DFT results

Calculations on an ordered monolayer of the amine C10H6F17N (R-NH2 → RNH2*, R = 1H,1H,2H,2H-perfluorodecyl) on W(110) (clean surface) (2.36 molecules per nm², 1 per cell) with BEEF-vdW on rev-vdW-DF2 geometries (remark: not checked against measurements) yield a per-molecule reaction energy ΔEr (from the uncoated surface and gaseous reactant, ΔEr < 0 favorable) of -1.68 eV and a work function of the unfunctionalized surface of 5.06 eV. Calculations on an ordered monolayer of the thiol C6H6S (R-SH → RS* + ½ H2, R = phenyl) on bare Mo(110) (4.77 molecules per nm², 2 per cell) with r2SCAN+rVV10 on rev-vdW-DF2 geometries (remark: not checked against measurements) yield a per-molecule reaction energy ΔEr (from the uncoated surface and gaseous reactant, ΔEr < 0 favorable) of -2.96 eV and a work function of the unfunctionalized surface of 4.76 eV. Calculations on an ordered monolayer of the sulfonic acid C4H10O3S (R-SO3H → RSO3* + H*, R = butyl, H* on a surface anion) on clean α-Al2O3(0001) surface (3.41 molecules per nm², 2 per cell) with BEEF-vdW on rev-vdW-DF2 geometries (remark: not checked against measurements) yield a per-molecule reaction energy ΔEr (from the uncoated surface and gaseous reactant, ΔEr < 0 favorable) of -3.00 eV. With r2SCAN+rVV10 on rev-vdW-DF2 geometries, we obtain for an ordered monolayer of the thiol C6H5F9S (R-SH → RS* + H*, R = 1H,1H,2H,2H-perfluorohexyl, H* on a surface anion) on (-111) face of bare monoclinic HfO2 (2.29 molecules per nm², 1 per cell) (remark: not checked against measurements) a per-molecule reaction energy ΔEr (from the uncoated surface and gaseous reactant, ΔEr < 0 favorable) of -2.35 eV. With BEEF-vdW on rev-vdW-DF2 geometries, we obtain for an ordered monolayer of the phosphonic acid C6H7O3P (R-PO(OH)2 → RPO3* + H2, R = phenyl) on Ru(0001) (clean surface) (3.97 molecules per nm², 2 per cell) (remark: not checked against measurements) a per-molecule reaction energy ΔEr (from the uncoated surface and gaseous reactant, ΔEr < 0 favorable) of -1.81 eV and a work function of the unfunctionalized surface of 5.24 eV. Calculations on an ordered monolayer of the phosphonic acid C4H11O3P (R-PO(OH)2 → RPO3H* + ½ H2, R = butyl) on Cu(111) (clean surface) (4.55 molecules per nm², 1 per cell) with BEEF-vdW on rev-vdW-DF2 geometries (remark: not checked against measurements) yield a per-molecule reaction energy ΔEr (from the uncoated surface and gaseous reactant, ΔEr < 0 favorable) of -1.16 eV and a work function of the unfunctionalized surface of 4.97 eV. With r2SCAN+rVV10 on rev-vdW-DF2 geometries, we obtain for an ordered monolayer of the aminosilane C22H49NSi (O-H* + R-SiMe2(NMe2) → O-SiMe2R* + HNMe2, R = octadecyl) on (0001) plane of low quartz (α-SiO2) with a silanol number of 9.7 OH/nm² (all geminal) (3.25 molecules per nm², 2 per cell) (remark: not checked against measurements) a per-molecule reaction energy ΔEr (from the uncoated surface and gaseous reactant, ΔEr < 0 favorable) of -1.44 eV. With optB88-vdW on rev-vdW-DF2 geometries, we obtain for an ordered monolayer of the carboxylic acid C9H18O2 (R-COOH → RCOO* + ½ H2, R = octyl) on Au(111) (clean surface) (4.58 molecules per nm², 1 per cell) (remark: not checked against measurements; without the herringbone reconstruction) a per-molecule reaction energy ΔEr (from the uncoated surface and gaseous reactant, ΔEr < 0 favorable) of -0.69 eV.